Simulation summary

| formula | system | theory | remark | orders of magnitude by which uptake on Mo(110) is faster than on Si3N4 at 150 °C | orders of magnitude by which uptake on Mo(110) is faster than on Si3N4 at 250 °C | orders of magnitude by which uptake on Mo(110) is faster than on Si3N4 at 350 °C |
|---|---|---|---|---|---|---|
| bare Mo(110) vs. amorphous Si3N4, NH2 and NH densities 4.3 and 4.3 nm⁻² | initial uptake of bis(cyclopentadienyl)dihydridomolybdenum after the inhibitor aniline (100 Pa; a layer with a one-molecule gap in each cell wherever it stays), precursor at 10 Pa | transition-state theory on r2SCAN+rVV10 (no better than guessing on published processes) | this method missed its lab check on sticking probabilities; first steps on ideal surfaces, not a film's selectivity; one patch of a glass that a learned potential made; the slab has a lower form; this approach missed its lab check on selectivity; uptake on Mo(110) may be too high | 21.8 | 18.7 | 16.6 |